Simulation summary

crystal, system, method, remark, initial-state Zn 1s binding-energy shift (relative to its element's mean in the defect-free film) [eV], initial-state Zn 1s binding-energy shift (relative to the same atom without the defect) [eV]
amorphous InGaZnO4 generated with a cooling rate of 3 K/ps, "Zn atom (bonded to 4 O; 2.65 Å from the defect) at interstitial H (charge +1; as a hydroxyl; nearest metals Ga at 2.5 Å, Zn at 2.7 Å, Zn at 2.7 Å, In at 2.8 Å and Zn at 2.8 Å)", r²SCAN, "not checked against measurements; a learned potential made the glass; without the cell's charged background, about 0.2 eV higher per unit of positive charge; with the core hole its sign may differ", 0.18, 0.21
amorphous In-Zn mixed oxide with a molar In-to-Zn ratio of 1:3, "Zn atom (bonded to 4 O; 3.47 Å from the defect) at interstitial H (charge -1; as H on metal; nearest metals Zn at 1.6 Å, Zn at 1.9 Å, In at 2.7 Å, Zn at 2.9 Å and Zn at 2.9 Å)", r²SCAN, "not checked against measurements; a learned potential made the glass; usually not the lowest form at this charge; includes a lasting rearrangement of the glass; without the cell's charged background, about 0.2 eV higher per unit of positive charge; with the core hole its sign may differ", 0.14, -0.17